Simulation summary

LaIO4 (Cc)
functional: r²SCAN+rVV10
static dielectric constant: 19.4